orthorhombic PdNiAuIn (#47) was studied in HSE03 (remark: doubtful), where its mean Fermi speed equals 6.276 10⁵ m/s.
NiAs-type scandium monotelluride (#194) (+1% [1$\bar{1}$00] uniaxial strain) was studied in r²SCAN (remark: doubtful), where its mean Fermi speed equals 2.917 10⁵ m/s.
Within WC, AgIn3 (P4/mmm) is found to have a mean Fermi speed of 10.21 10⁵ m/s.
Within LDA, tetragonal Al$_{2}$ScSn (#123) (remark: doubtful) is found to have a mean Fermi speed of 6.008 10⁵ m/s.
Within HSE, tetragonal ZrInAl$_{2}$ (#123) (remark: doubtful) is found to have a mean Fermi speed of 6.702 10⁵ m/s.
tetragonal Nb$_{2}$Ag (#139) was studied in AM05 (remark: doubtful), where its mean Fermi speed equals 5.153 10⁵ m/s.
Pt3Cd (Pm-3m) (on the lattice of Pt3Ag) was studied in GGA-PBEsol (remark: doubtful), where its mean Fermi speed equals 4.104 10⁵ m/s.
MoNi (Pmma) was studied in revTPSS (remark: doubtful), where its mean Fermi speed equals 3.248 10⁵ m/s.
cubic GaAg$_{3}$ (#221) was studied in LDA (remark: doubtful), where its mean Fermi speed equals 11.12 10⁵ m/s.
tetragonal Sn$_{2}$CuIn (#123) was studied in HSE (remark: doubtful), where its mean Fermi speed equals 11.04 10⁵ m/s.
Within LDA, tetragonal YGaAl$_{2}$ (#123) (remark: doubtful) is found to have a mean Fermi speed of 6.873 10⁵ m/s.
Within revTPSS, rhombohedral TiCuAl$_{2}$ (#160) (remark: doubtful) is found to have a mean Fermi speed of 3.794 10⁵ m/s.